DFT results

scheelite CaO4W, hole carriers / HSE06 + spin-orbit coupling / thermoelectric power at 300 K and a carrier density of 1e+18 cm⁻³ 696 μV/K / thermoelectric power at 300 K and a carrier density of 1e+19 cm⁻³ 499 μV/K / thermoelectric power at 300 K and a carrier density of 1e+20 cm⁻³ 310 μV/K / thermoelectric power at 300 K and a carrier density of 1e+21 cm⁻³ 159 μV/K
Ag2InAlSe4 (I-4), electrons / r2SCAN + spin-orbit coupling / thermoelectric power at 300 K and a carrier density of 1e+18 cm⁻³ -236 μV/K / thermoelectric power at 300 K and a carrier density of 1e+19 cm⁻³ -84 μV/K / thermoelectric power at 300 K and a carrier density of 1e+20 cm⁻³ -24 μV/K
CdGaSSb (R3m), hole carriers / HSE06 + spin-orbit coupling / thermoelectric power at 300 K and a carrier density of 1e+18 cm⁻³ 333 μV/K / thermoelectric power at 300 K and a carrier density of 1e+19 cm⁻³ 157 μV/K / thermoelectric power at 300 K and a carrier density of 1e+20 cm⁻³ 56 μV/K
KPSe5Ti (C2/m), hole carriers / r2SCAN + spin-orbit coupling (remark: The undoped crystal's own electrons and holes change the coefficient by 10 μV/K or more up to 10¹⁹ per cm³ at 900 K, and the second set's often at heavier doping and lower temperature too. Those values hang on the gap, and on giving electrons and holes the same relaxation time. r2SCAN usually makes a gap too narrow. HSE06 gives these bands a gap of 1.63 eV) / thermoelectric power at 300 K and a carrier density of 1e+18 cm⁻³ 626 μV/K / thermoelectric power at 300 K and a carrier density of 1e+19 cm⁻³ 428 μV/K / thermoelectric power at 300 K and a carrier density of 1e+20 cm⁻³ 235 μV/K / thermoelectric power at 300 K and a carrier density of 1e+21 cm⁻³ 68 μV/K
Ga3Ir (P42/mnm), n-type carriers / HSE06 + spin-orbit coupling / thermoelectric power at 300 K and a carrier density of 1e+18 cm⁻³ 36 μV/K / thermoelectric power at 300 K and a carrier density of 1e+19 cm⁻³ 2 μV/K / thermoelectric power at 300 K and a carrier density of 1e+20 cm⁻³ -43 μV/K
monoclinic fergusonite-type HoNbO4, hole carriers / r2SCAN + spin-orbit coupling / thermoelectric power at 300 K and a carrier density of 1e+18 cm⁻³ 626 μV/K / thermoelectric power at 300 K and a carrier density of 1e+19 cm⁻³ 428 μV/K / thermoelectric power at 300 K and a carrier density of 1e+20 cm⁻³ 238 μV/K / thermoelectric power at 300 K and a carrier density of 1e+21 cm⁻³ 102 μV/K
Bi2Hg3S2Cl8 (C2/m), holes / HSE06 + spin-orbit coupling / thermoelectric power at 300 K and a carrier density of 1e+18 cm⁻³ 664 μV/K / thermoelectric power at 300 K and a carrier density of 1e+19 cm⁻³ 466 μV/K / thermoelectric power at 300 K and a carrier density of 1e+20 cm⁻³ 268 μV/K / thermoelectric power at 300 K and a carrier density of 1e+21 cm⁻³ 76 μV/K
LiHgPO4 (P-421m), holes / r2SCAN + spin-orbit coupling / thermoelectric power at 300 K and a carrier density of 1e+18 cm⁻³ 714 μV/K / thermoelectric power at 300 K and a carrier density of 1e+19 cm⁻³ 516 μV/K / thermoelectric power at 300 K and a carrier density of 1e+20 cm⁻³ 320 μV/K / thermoelectric power at 300 K and a carrier density of 1e+21 cm⁻³ 135 μV/K